We ran vdW-DF3-opt2 on CaGa2As2 [P63/mmc] and found that its calculated occupied-unoccupied gap is 0.000 eV.